Computed values

According to r²SCAN + spin-orbit coupling, tetragonal Cl4 K2 O2 Os1 (I4/mmm) has a VB spin splitting of 0.00 meV, a linear spin-splitting coefficient for holes of 0.00 eV Å, a conduction band spin-splitting energy of 0.00 meV and a spin-splitting strength α in the conduction band of 0.00 eV Å.

According to r²SCAN+rVV10, cubic Cs3 S3 Sb1 (P2_13) has an average volume per atom of 38.1 Å³/atom.

According to DFT (r2SCAN), orthorhombic Ga6 Hf1 Ti5 (Immm) has a Vzz at the Hf nucleus of 8.52 ×10²¹ V/m², an EFG asymmetry (Hf) of 0.16, an absolute value of the nuclear quadrupole coupling constant of hafnium of 695 MHz and a frequency of the uppermost Hf NQR line of 148 MHz.

According to DFT (r2SCAN), Fr5OsO6 (C2/m) has an osmium 5d occupation number per atom of 4.9, a centre of gravity of the occupied Os 5d states with respect to the top of the valence band of -5.95 eV, an oxygen 2p occupation number per atom of 5.0 and a centre of gravity of the occupied O 2p states with respect to the top of the valence band of -3.29 eV.